Crystal  Symmetry  Method  Remark  m_h* (harmonic average over directions) [mₑ]
HfO2  P4_2/nmc  rev-vdW-DF2  doubtful  1.193
C6H3Cl3  C2/c  r2SCAN+D3(BJ)+SOC  -  1.976